crystal  symmetry  case  theory  remark  result
calcium zinc oxide Ca₂ZnO₃  #36  F_{O}, Wyck. 4a, frac. coords. 0 0.37 0.05, most defect-favoring growth limit  r2SCAN with HSE06 band edges  -  formation energy with Fermi level at valence band top (charge +1) -2.17 eV; formation energy with Fermi level at valence band top (charge -1) 5.17 eV
double perovskite Ba₂DySbO₆  -  F_{O}, in the growth environment that most promotes this defect  r2SCAN with HSE06 band edges  -  formation energy with Fermi level at valence band top (charge +1) -1.99 eV; formation energy with Fermi level at valence band top (charge 0) 2.54 eV; formation energy with Fermi level at valence band top (charge -1) 6.35 eV
anti-bixbyite Mg₃P₂  -  Li_{Mg}, in the growth environment that most promotes this defect  r2SCAN with HSE06 band edges  further charges may be stable  formation energy with Fermi level at valence band top (charge +3) 1.40 eV; formation energy with Fermi level at valence band top (charge +1) 1.81 eV; formation energy with Fermi level at valence band top (charge 0) 1.57 eV; formation energy with Fermi level at valence band top (charge -1) 1.89 eV
rubidium titanium bromide RbTi₂Br₉  #13  Va_{Rb}, in equilibrium with the competing phases the host would decompose into  r2SCAN+rVV10 with HSE06 band edges  further charges may be stable  formation energy with Fermi level at valence band top (charge 0) 1.61 eV; formation energy with Fermi level at valence band top (charge -1) 2.38 eV